Computed values

compound & symmetry & method & reflectance dip wavelength [nm] & dip reflectance [%] \\
\hline
La1 Pd1 Pt4 & F4̄3m & r²SCAN & 660 & 57 \\
In2 Se4 Sn1 & C2/m & r²SCAN+rVV10 & 700 & 33 \\
Zr2Ru5GaB2 & P4/mbm & r²SCAN & 530 & 46 \\
Ba1 Ca1 La2 Se4 & P2/m & r²SCAN+rVV10 & 500 & 9 \\
C1 Ga1 Ru1 Sc2 & P4/mmm & r²SCAN & 510 & 44 \\
C1 S3 Se2 Y6 & C2/m & r²SCAN & 520 & 13 \\
ScNbSb & I4/mmm & r²SCAN & 400 & 36 \\
In1 Y2 & P6₃/mmc & r²SCAN & 420 & 39 \\